Computed values

free-standing ZrO2 slab (parent phase: monoclinic P21/c, orientation: (001), cation layers: 6), 2×1 cell, bare, doped with 2 In for Zr and 1 O vacancy per 54 Å² cell, dopants in the second cation layer by one-shot HSE06 on r²SCAN+rVV10 orbitals and geometries (remark: not checked against measurements) -> solution energy per In, taking up bixbyite In2O3 and giving off monoclinic ZrO2 0.559 eV per In
a free-standing (100) film of 6 cation layers cut from β (C2/m) Ga2O3, indexed on a 12.2 × 3.0 × 5.8 Å cell, 2×1 cell, bare, doped with 1 In for Ga per 35 Å² cell, dopants in the outermost cation layer by PBEsol on r²SCAN+rVV10 geometries (remark: not checked against measurements) -> solution energy (taking up bixbyite In2O3 and giving off β-Ga2O3) -0.031 eV per In, Δ(E_vac,near − E_vac,far) on doping (faces near to and far from the dopants) -0.26 eV
a free-standing (0001) film of 7 cation layers cut from wurtzite (P63mc) AlN, 2×2 cell, with 3 × (OH⁻ added on the positive face and H⁺ added on the negative face), doped with 1 In for Al per 33 Å² cell, dopants in the outermost cation layer at the polarization's positive face by r²SCAN on r²SCAN+rVV10 geometries (remark: not checked against measurements) -> solution energy (taking up wurtzite InN and giving off wurtzite AlN) -0.470 eV per In
free-standing Hf0.5Zr0.5O2 slab (parent phase: monoclinic P21/c, orientation: (-111), cation layers: 6), Hf and Zr in alternate planes, bare, doped with 2 In for Hf and 1 O vacancy per 44 Å² cell, dopants in the outermost cation layer by r²SCAN+rVV10 (remark: not checked against measurements) -> solution energy per In, taking up bixbyite In2O3 and giving off monoclinic HfO2 0.091 eV per In, Δ(E_vac,near − E_vac,far) on doping (faces near to and far from the dopants) -0.57 eV